compound & functional & remark & result \\
\hline
2D heterostructure MoSi$_2$N$_4$/BiClTe & r²SCAN+rVV10 with HSE06 band edges & - & conduction band offset E$_c$(MoSi$_2$N$_4$) − E$_c$(BiClTe) 0.932 eV \\
PdS2 on BiTeI & r²SCAN+rVV10 with HSE06 band edges & - & conduction band offset E$_c$(PdS$_2$) − E$_c$(BiTeI) 1.374 eV \\
2D heterostructure MgAl$_2$Se$_4$/bismuth selenide & r²SCAN+rVV10 with HSE06 band edges & unreliable, as it has next to no gap & conduction band offset E$_c$(MgAl$_2$Se$_4$) − E$_c$(Bi$_2$Se$_3$) 2.193 eV \\
2D heterostructure SnSb$_2$Te$_4$/bismuth selenide & r²SCAN+rVV10 with HSE06 band edges & unreliable, as it has next to no gap & conduction band offset E$_c$(SnSb$_2$Te$_4$) − E$_c$(Bi$_2$Se$_3$) 0.389 eV \\
2D heterostructure W$_{0.25}$Mo$_{0.75}$Te$_2$/lead iodide & r²SCAN+rVV10 with HSE06 band edges & - & conduction band offset E$_c$(W0.25Mo0.75Te2) − E$_c$(PbI2) 0.652 eV \\
2D heterostructure BiBrTe/MoTeSe & r²SCAN+rVV10 with HSE06 band edges & - & conduction band offset E$_c$(BiBrTe) − E$_c$(MoTeSe) -0.460 eV \\
GeBi2Te4 on ZnPS3 & r²SCAN+rVV10 with HSE06 band edges & - & conduction band offset E$_c$(GeBi$_2$Te$_4$) − E$_c$(ZnPS$_3$) -1.409 eV \\
2D heterostructure W$_{0.5}$Mo$_{0.5}$Se$_2$/BiITe & r²SCAN+rVV10 with HSE06 band edges & - & conduction band offset E$_c$(W0.5Mo0.5Se2) − E$_c$(BiITe) 1.054 eV \\